Computed values

rutile tin(IV) oxide by WC (remark: doubtful: the gap is so narrow that the bands may be inverted) → effective mass of electrons 0.13 m_0; vs experiment: electron mass = 0.3 m_e (density-of-states)
C6H12N2S4Sn [No. 15] by r²SCAN+rVV10 → reciprocal of the direction-averaged inverse hole effective mass 2.031 m_0
CdBe2S3 [No. 9], on the lattice of MgBe2S3 by HSE06+BSE → optical reflectivity at a wavelength of 589 nm 19.40 %, optical constant n at 589 nm 2.574
BaSrCo4P8 [No. 123], +3% biaxial strain in the (001) plane by LAK → near-Fermi-level density of states (DOS, window half-width ≈ 0.4 eV) 0.477 states/eV per atom